Calculated properties

| crystal | system | method | remark | result |
|---|---|---|---|---|
| ZrSSe (S-Zr-Se upward) on PtSe₂, AbC BaC stacked heterobilayer | sites lettered from the bottom, anions in capitals, strained to a common lattice | rev-vdW-DF2 | not checked against measurements; sensitive to the choice of valence shells | total energy relative to the AbC AcB stacking -16.27 meV per unit cell; d_int (distance between the layers' facing atomic planes) 2.991 Å |
| a bilayer of PtSSe (S-Pt-Se from the bottom) in AbC CbA stacking | sites lettered from the bottom, anions in capitals | optB86b-vdW | not checked against measurements; sensitive to the choice of valence shells | total energy relative to the AbC AcB stacking 113.30 meV per unit cell; d_int (distance between the layers' facing atomic planes) 3.684 Å |
| vertically stacked bilayer of PtSSe over PtS₂ (PtSSe ordered Se-Pt-S from below) in AbC CbA stacking | sites lettered from the bottom, anions in capitals, strained to a common lattice | HSE06-D3(BJ) on r2SCAN+rVV10 geometries | not checked against measurements; sensitive to the layer spacing, which this method didn't relax | total energy relative to the AbC AcB stacking 181.86 meV per unit cell |
| vertically stacked bilayer of SnSSe over ZrS₂ (SnSSe ordered S-Sn-Se from below) in AbC CbA stacking | sites lettered from the bottom, anions in capitals, strained to a common lattice | rev-vdW-DF2 | not checked against measurements; sensitive to the choice of valence shells | total energy relative to the AbC AcB stacking 75.56 meV per unit cell; d_int (distance between the layers' facing atomic planes) 3.539 Å |